Within PBEsol, Ga₂Mn₂Si [P3̄m1] is found to have a current weighted mean free path at 300 K of 3.7 nm and a currents spin polarisation towards the majority of 6 %.
Within r²SCAN, K₃LiO₇P₂ [C222₁] is found to have an electronic permittivity of 2.33, an ionic permittivity of 3.88, a refractive index of 1.53, a birefringence of 0.012, a reflectance below the gap of 0.043 and an electronic polarisability of 13.7 Å³ per formula unit.
Electron carriers in Al₂S₅SeZn₃ [R3] was studied in r2SCAN+SOC, where its highest power factor over relaxation time (with a coefficient of at least 100 microvolt per K, 300 K) equals 2.0 ×10¹⁰ W/(m K² s) and its highest power factor over relaxation time (with a coefficient of at least 100 microvolt per K, 600 K) equals 32 ×10¹⁰ W/(m K² s).
P-type carriers in AgBr₂Cs [Cmcm] was studied in r2SCAN+SOC, where its Seebeck coefficient at 300 K (doping 1e+18 per cm³) equals 664 μV/K, its Seebeck coefficient at 300 K (doping 1e+19 per cm³) equals 466 μV/K, its Seebeck coefficient at 300 K (doping 1e+20 per cm³) equals 267 μV/K and its Seebeck coefficient at 300 K (doping 1e+21 per cm³) equals 79 μV/K.
Within r²SCAN, BaRh2P2 [I4/mmm] is found to have a mean linear thermal expansion (100 K) of 9.2 ppm/K, a mean linear thermal expansion (200 K) of 12.3 ppm/K, a mean linear thermal expansion (300 K) of 13.3 ppm/K, a mean linear thermal expansion (400 K) of 13.8 ppm/K, a mean linear thermal expansion (500 K) of 14.1 ppm/K and a mean linear thermal expansion (700 K) of 14.5 ppm/K.
Within r²SCAN, FeSbSe [P2₁/c] is found to have a highest polar longitudinal frequency of 348 cm-1.
RbVF4·2H2O [C2/c] was studied in r2SCAN+U, where its rms displacement at 298 K (O, a) equals 0.139 Å, its rms displacement at 298 K (O, b) equals 0.173 Å, its rms displacement at 298 K (O, c) equals 0.139 Å, its rms displacement at 298 K (H, a) equals 0.167 Å, its rms displacement at 298 K (H, b) equals 0.200 Å and its rms displacement at 298 K (H, c) equals 0.173 Å.
double perovskite Ca₂NbO₆Sc (temp. 600 K) was studied in r²SCAN, where its frequency below which heat is carried (50%) equals 85 cm-1 and its frequency below which heat is carried (90%) equals 287 cm-1.
TiTa3C4 [Pm-3m] was studied in PBEsol+SOC, where its electron phonon coupling lambda equals 0.62, its three lowest branches share of lambda equals 22 %, its superconducting temperature equals 5.1 K, its superconducting temperature anisotropic equals 5.3 K, its superconducting temperature by McMillan's formula equals 6.1 K and its superconducting temperature by Allen and Dynes formula equals 6.2 K.
Within r²SCAN, PSeTh [P4/nmm] is found to have a nearest neighbours (P–P) of 2.90 Å, a nearest neighbours (Th–P) of 2.93 Å and a nearest neighbours (Th–Se) of 3.06 Å.
Ca3ZnO4 [P4/mmm] was studied in r²SCAN (remark: has imaginary modes; without LO-TO splitting), where its top optical phonon equals 618 cm⁻¹.
ordered Ba₀.₅Sr₀.₅CuSeF [P4mm] was studied in r²SCAN, where its energy of formation equals -2.25 eV per atom.
K2NbCl6 [P4/mnc] was studied in HSE06, where its electronic permittivity equals 3.05, its refractive index equals 1.75, its birefringence equals 0.018, its reflectance below the gap equals 0.074 and its electronic polarisability equals 23.0 Å³ per formula unit.
CaMg₅S₆ [C2/m] (temp. 300 K) was studied in r²SCAN, where its cubic forces at classical thermal displacements percent of harmonic equals 18 and its four phonon percent of heat carrying phonons scattering equals 14.
BiMg₂O₆V [Pnma] was studied in r²SCAN, where its static permittivity equals 12.1.
Br₉Cs₅Nb₂S₄ [Immm] was studied in r2SCAN+rVV10, where its vibrational free energy (50 K) equals 24 meV/atom, its vibrational free energy (100 K) equals 16 meV/atom, its vibrational free energy (200 K) equals -13 meV/atom, its vibrational free energy (298 K) equals -53 meV/atom, its vibrational free energy (600 K) equals -219 meV/atom and its vibrational free energy (1000 K) equals -498 meV/atom.
Within r²SCAN, Bi₆O₁₂Se [R3̄] is found to have a strongest Raman line of 89 cm-1, a strongest Raman line percent of area of 33, a strongest Raman line efficiency of 2100 ×10⁻⁹ per cm per sr, a total Raman efficiency of 6400 ×10⁻⁹ per cm per sr and a mean electronic permittivity of 5.92.
BaGa₂Se₄ [Cccm] (temp. 300 K) was studied in r2SCAN+rVV10, where its lattice thermal conductivity equals 2.5 W/(m K), its isotopically pure lattice thermal conductivity equals 2.6 W/(m K), its lattice thermal conductivity in 100 nm grains equals 1.8 W/(m K), its lattice thermal diffusivity equals 1.8 mm²/s, its isochoric heat capacity equals 1.38 MJ/(m³ K) and its heat capacity weighted anharmonic linewidth percent of frequency equals 1.5.
Within r²SCAN, MgO₅Te₂ [Pbcn] is found to have a mean phonon frequency (Mg) of 301 cm-1, a mean phonon frequency (Te) of 182 cm-1 and a mean phonon frequency (O) of 409 cm-1.
AgSeTeY [Cmm2] (temp. 300 K) was studied in r2SCAN+rVV10, where its median free path (heat carriers) equals 16 nm, its median speed (heat carriers) equals 1.7 km/s and its median lifetime (heat carriers) equals 9.1 ps.
AlMn₂Si [I4/mmm] was studied in r²SCAN, where its rms displacement along one axis at 0 K (Mn) equals 0.041 Å, its rms displacement along one axis at 0 K (Al) equals 0.048 Å and its rms displacement along one axis at 0 K (Si) equals 0.048 Å.
Within r²SCAN, clinopyroxene CaMgO₆Si₂ is found to have a static permittivity of 8.1. In the lab, it shows a static permittivity of 8.02 (diopside, 298 K).
P-type carriers in Ge₃LiSr₂ [Fmmm] was studied in HSE06+SOC, where its highest power factor over relaxation time (300 K) equals 0.088 ×10¹⁰ W/(m K² s), its highest power factor over relaxation time (600 K) equals 0.20 ×10¹⁰ W/(m K² s) and its highest power factor over relaxation time (900 K) equals 0.20 ×10¹⁰ W/(m K² s).
Within r²SCAN, FK₅La₄O₁₆Si₄ [I4̄] (remark: signs depend on the cell's orientation) is found to have a piezoelectric strain coefficient (d14) of 0.2 pC/N, a piezoelectric strain coefficient (d15) of -1.1 pC/N, a piezoelectric strain coefficient (d31) of 2.0 pC/N and a piezoelectric strain coefficient (d36) of 2.9 pC/N.